First-principles data

Crystal & Space group & System & Functional & Remark & Bulk elastic modulus [GPa] \\
\hline
intermetallic Zr5W2 & R-3m & - & PBEsol & doubtful: the cells may differ in a second way, such as a distortion that only some of them made, so their differences needn't come from the stated change & 118 \\
strontium lanthanum vanadium oxide SrLaVO4 & I4mm & - & SevenNet-0 (machine-learned potential) & - & 134 \\
bismuth gallium tungsten oxide BiGaWO6 & P312 & - & HSE06 & - & 153 \\
lanthanum iron oxide LaFe7O12 & Im-3 & - & MACE-MPA-0 (machine-learned potential) & - & 161 \\
intermetallic Ru7Ga3 & C2/m & - & PBEsol & - & 258 \\
lanthanum zirconium sulfide La2Zr2S7 & Fd-3m & - & r2SCAN & - & 80 \\
BaSrPb & P4/nmm & on the lattice of BaCaPb & HISS & - & 32 \\
Ni3AuIn2 & P6/mmm & - & PET-OMat-S (machine-learned potential) & - & 109 \\
V5In & Cmmm & - & PBEsol & - & 173 \\
ScHfPd4Si2 & Amm2 & - & PBEsol & - & 175 \\
intermetallic LaCuIn & P6_3/mmc & - & PET-MAD-S 1.6 (machine-learned potential) & - & 65 \\
intermetallic Mo3Co3Ni2 & Pmm2 & in the unit cell of Mo3Co3Pt2 & PBEsol & - & 150 \\
ordered PuIn0.5Ga0.5 & P4/mmm & - & PBEsol & - & 68 \\
Zr4VC3N2 & R-3m & - & PET-OMAD-S (machine-learned potential) & - & 243 \\
Nb2Co2GeGa & Pmc2_1 & - & MACE-MPA-0 (machine-learned potential) & - & 183 \\
CaGe4O9 & C2 & - & MACE-MPA-0 (machine-learned potential) & - & 112 \\
FeCu2Ga3 & P4/mmm & - & PBEsol & - & 142 \\
iron cobalt nickel boride Fe2CoNiB4 & Amm2 & - & PET-OMat-S (machine-learned potential) & - & 271 \\
intermetallic TiPd & P4/nmm & in the unit cell of TiAg & r2SCAN & - & 68 \\
Sc5Al3 & P4/mmm & - & MACE-MPA-0 (machine-learned potential) & - & 66 \\
molybdenum(IV) oxide (MoO2) & Pa-3 & - & MACE-MPA-0 (machine-learned potential) & - & 247 \\
intermetallic IrCo6Pt & P-6m2 & - & MACE-MPA-0 (machine-learned potential) & - & 224 \\
lead zinc oxide PbZn2O3 & Immm & in the unit cell of BaZn2O3 & SevenNet-l3i5 (machine-learned potential) & - & 94 \\
intermetallic WCuAl & Imma & - & HSE06 & - & 215 \\